A Zn atom (bonded to 5 O; 3.04 Å from the defect) at interstitial H (charge +1; as a hydroxyl; nearest metals Ga at 2.4 Å, Zn at 2.5 Å, In at 2.9 Å, Zn at 2.9 Å and Zn at 3.0 Å) in low-density amorphous InGaZnO4 (5.24 g/cm³) was studied in HSE06 on r²SCAN geometries (remark: such values missed their lab check; a learned potential made the glass; includes a lasting rearrangement of the glass), where its quadrupole coupling C_Q of ⁶⁷Zn equals -20.9 MHz.